Computed values

Within r2SCAN meta-GGA, a Ga atom (bonded to 5 O; 3.99 Å from the defect) at an O vacancy (charge +2; the missing O was bonded to 3 Ga; nearest metals Ga at 1.9 Å, Ga at 2.2 Å, Ga at 2.3 Å, Ga at 3.0 Å and Ga at 3.5 Å) in amorphous Ga-Zn-O with Ga:Zn = 5:1 (remark: such values missed their lab check; a learned potential made the glass) is found to have a ⁷¹Ga NMR quadrupolar coupling parameter C_Q of -10.8 MHz and a ηQ of 0.77.

A Ga atom (bonded to 4 O; 3.42 Å from the defect) at an O vacancy holding two H (charge 0; as two H on metals; the missing O was bonded to 2 In and 1 Ga; nearest metals Ga at 1.9 Å, Ga at 2.7 Å, In at 2.9 Å, Ga at 3.2 Å and In at 3.3 Å) in amorphous In-Ga-O with In:Ga = 1:2 was studied in LAK on r²SCAN geometries (remark: such values missed their lab check; a learned potential made the glass), where its ⁷¹Ga NMR quadrupolar coupling parameter C_Q equals -12.2 MHz.

A Ga atom (bonded to 5 O at 1.89 to 2.06 Å) in In-Ga-Zn oxide (amorphous, 1:2:1 metal atomic ratio) (melt-quench model no. 8, without defects) was studied in r2SCAN meta-GGA (remark: such values missed their lab check; a learned potential made the glass), where its ⁷¹Ga NMR quadrupolar coupling parameter C_Q equals 8.7 MHz and its ηQ equals 0.32.

A Ga atom (bonded to 4 O; 3.81 Å from the defect) at interstitial H (charge -1; as H on metal; nearest metals Zn at 1.7 Å, Zn at 1.8 Å, Ga at 3.1 Å, Zn at 3.1 Å and Ga at 3.2 Å) in In-Ga-Zn oxide (amorphous, 3:2:1 metal atomic ratio) was studied in HSE06 on r²SCAN geometries (remark: such values missed their lab check; a learned potential made the glass; usually not the lowest form at this charge; the sign means little, as η is near 1), where its ⁷¹Ga NMR quadrupolar coupling parameter C_Q equals -11.3 MHz.

Within r2SCAN meta-GGA, a Ga atom (neighbours O at 1.84, 1.85 and 1.86 Å; H at 1.62 Å; nearest metal Zn at 3.01 Å; 1.62 Å from the defect) at an O vacancy holding one H (charge +1; as H on metal; the missing O was bonded to 2 Ga and 1 Zn; nearest metals Ga at 1.7 Å, Zn at 2.0 Å, Ga at 2.9 Å, Zn at 3.1 Å and Ga at 3.4 Å) in amorphous Ga-Zn-O with Ga:Zn = 1:5 (remark: such values missed their lab check; a learned potential made the glass) is found to have a ⁷¹Ga NMR quadrupolar coupling parameter C_Q of 7.8 MHz and a ηQ of 0.76.

A Ga atom (bonded to 4 O; 3.33 Å from the defect) at an O vacancy holding one H (charge +1; as H on metal; the missing O was bonded to 3 Ga and 1 Zn; nearest metals Ga at 1.8 Å, Ga at 2.0 Å, Ga at 2.4 Å, Zn at 2.6 Å and Ga at 3.6 Å) in In-Ga-Zn oxide (amorphous, 1:4:1 metal atomic ratio) was studied in HSE06 on r²SCAN geometries (remark: such values missed their lab check; a learned potential made the glass), where its ⁷¹Ga NMR quadrupolar coupling parameter C_Q equals 11.6 MHz.

A Ga atom (bonded to 4 O; 3.69 Å from the defect) at interstitial H (charge +1; as a hydroxyl; nearest metals Ga at 2.5 Å, Ga at 2.5 Å, Ga at 2.8 Å, Ga at 2.9 Å and Ga at 3.2 Å) in am-Ga2O3 was studied in r2SCAN meta-GGA (remark: such values missed their lab check; a learned potential made the glass; includes a lasting rearrangement of the glass), where its ⁷¹Ga NMR quadrupolar coupling parameter C_Q equals 18.5 MHz and its ηQ equals 0.76.

A Ga atom (bonded to 4 O at 1.80 to 1.86 Å) in amorphous Ga-Zn-O with Ga:Zn = 1:1 (melt-quench model no. 6, without defects) was studied in r2SCAN meta-GGA (remark: such values missed their lab check; a learned potential made the glass), where its ⁷¹Ga NMR quadrupolar coupling parameter C_Q equals -10.5 MHz and its ηQ equals 0.62.

A Ga atom (bonded to 5 O; to 4 O without the defect; 2.72 Å from the defect) at interstitial H (charge -1; as a hydroxyl; nearest metals Ga at 2.5 Å, Zn at 2.6 Å, Ga at 2.7 Å, Zn at 2.7 Å and Zn at 2.9 Å) in amorphous Ga-Zn-O with Ga:Zn = 2:1 was studied in LAK on r²SCAN geometries (remark: such values missed their lab check; a learned potential made the glass; metals trap two of the electrons; includes a lasting rearrangement of the glass), where its ⁷¹Ga NMR quadrupolar coupling parameter C_Q equals -23.3 MHz.

A Ga atom (bonded to 4 O; 3.83 Å from the defect) at an O vacancy with one H 3.8 Å away (charge -1; as H on metal; the missing O was bonded to 2 Ga and 1 Zn; the metals nearest to the vacant site are Zn at 1.7 Å, Ga at 1.8 Å, Zn at 2.1 Å, Zn at 2.4 Å and Zn at 2.8 Å) in amorphous Ga-Zn-O with Ga:Zn = 1:2 was studied in r2SCAN meta-GGA (remark: such values missed their lab check; a learned potential made the glass; metals trap two of the electrons, and in HSE06 such forms are almost never as stable as charge +1), where its ⁷¹Ga NMR quadrupolar coupling parameter C_Q equals -7.0 MHz and its ηQ equals 0.09.

A Ga atom (bonded to 5 O; to 4 O without the defect; 2.12 Å from the defect) at an O vacancy (charge +2; the missing O was bonded to 1 In and 2 Ga; nearest metals Ga at 1.9 Å, Ga at 2.1 Å, In at 2.4 Å, In at 3.4 Å and In at 3.6 Å) in amorphous In-Ga-O with In:Ga = 1:1 was studied in r2SCAN meta-GGA (remark: such values missed their lab check; a learned potential made the glass), where its ⁷¹Ga NMR quadrupolar coupling parameter C_Q equals -21.2 MHz and its ηQ equals 0.84.

Within HSE06 on r²SCAN geometries, a Ga atom (bonded to 4 O; 3.92 Å from the defect) at an O vacancy holding one H (charge +1; as H on metal; the missing O was bonded to 3 Ga; nearest metals Ga at 1.9 Å, Ga at 2.2 Å, Ga at 2.5 Å, Ga at 3.4 Å and Ga at 3.4 Å) in amorphous In-Ga-O with In:Ga = 1:5 (remark: such values missed their lab check; a learned potential made the glass; includes a lasting rearrangement of the glass) is found to have a ⁷¹Ga NMR quadrupolar coupling parameter C_Q of -23.3 MHz.